We ran HSE06 on trigonal ordered AlSe0.75S0.25 (P3m1, no. 156) and found that its computed widest gap in the density of states around E_F is 1.858 eV and its computed HOMO-LUMO gap is 1.858 eV. When a rhombohedral ordered LiCl0.5I0.5(11-20) slab (R-3m, no. 166) (6.0 Å thick layer) is calculated with PBE, the IP is 5.77 eV. When a neutral oxygen vacancy (next to 1 Ge, 1 Si and 1 Sn) in monoclinic ordered Sn0.5Ge0.25Si0.25O2 (C2/m, no. 12) (calculated in a cell of 36 atoms) is calculated with PBE, the average nearest-neighbor outward relaxation at the defect site is -0.112 Å and the maximum host-atom displacement is 0.823 Å. We ran MACE-MPA-0 (machine-learned potential) on a neutral titanium vacancy (site 2 of 3) in monoclinic ZrTi5N6 (C2/m, no. 12) (relative to the pure elements, supercell of 36 atoms) and found that its E_f is 3.77 eV. We ran MS2 on a hcp Al(10-10) slab (19.7 Å thick layer) and found that its density of states within about 0.4 eV of the Fermi energy is 0.412 states/eV per atom. We ran PBE on rhombohedral ordered ScAl0.5In0.5O3 (R3, no. 146) and found that its average volume per atom is 11.3 A^3/atom. When Sb substituting for Te (site 2 of 4) in MoTe2 (P21/m) (12.5% Sb) is calculated with PBE, the density of states within about 0.4 eV of the Fermi energy is 0.375 states/eV per atom. When a neutral Ga-on-As antisite in zinc-blende GaAs (F-43m) (32-atom cell, Ga-rich) is calculated with PBEsol (remark: doubtful), the E_f is 1.42 eV. When an orthorhombic Si3GeSn2(100) slab (Imm2, no. 44) (hydrogen-terminated film, 6.2 Å thick) is calculated with PBE, the IP is 4.59 eV. When neutral antisite molybdenum on the sulfur sublattice in hexagonal MoVS2Se2 (P-6m2, no. 187) (calculated in a cell of 24 atoms) is calculated with rev-vdW-DF2, the average nearest-neighbor outward relaxation at the defect site is -0.180 Å and the maximum host-atom displacement is 0.304 Å. We ran PBE on cadmium substituting for indium (site 2 of 2) in monoclinic InGaAlN3 (Cm, no. 8) (1 of 6 replaced) and found that its computed HOMO-LUMO gap is 0.000 eV. When the (001) surface of Co3Cu2 (Immm) (6.1 Å film) is calculated with LDA, the work function φ is 4.64 eV. We ran mBJ on neutral lithium at an interstitial site in tetragonal Ge2Si5C (I-4, no. 82) (calculated in a cell of 32 atoms) and found that its computed widest gap in the density of states around E_F is 0.866 eV and its computed HOMO-LUMO gap is 0.000 eV. We ran MACE-MPA-0 (machine-learned potential) on orthorhombic TaWSe4 (Pmmn, no. 59) (remark: doubtful: it includes the strain energy of another functional's geometry) and found that its ΔH_f is -0.67 eV/atom. We ran r2SCAN on fluorine substituting for oxygen in rhombohedral Y2CO (R-3m, no. 166) (1 of 7 replaced) (remark: doubtful: the average over energy may be far from the value at the Fermi level itself, and can even change the other way) and found that its density of states within about 0.4 eV of the Fermi energy is 0.096 states/eV per atom. When a neutral mercury vacancy in orthorhombic MgCdHgTe3 (Imm2, no. 44) (relative to the pure elements, supercell of 30 atoms) is calculated with r2SCAN, the E_f is 2.27 eV.